Simulation summary

Within HSE06, Auᵢ in beta-Si₃N₄ (charge 0, spin 1/2, about C3h symmetry, nucleus: N with 3 Si at 1.75 to 1.77 Å, 2.54 Å from the atom with the most spin, mean of 3 alike) is found to have an isotropic ¹⁴N hfcc of 11.8 MHz, a ¹⁴N dipolar HFCC A_dip (A∥ = A_iso + 2A_dip) of 4.49 MHz, an e²Qq/h (¹⁴N) of -1.82 MHz, a η_EFG of 0.01, a local spin population from Voronoi analysis of 0.084 electrons and a site-projected net spin of s character (PAW sphere) of 0.005 electrons.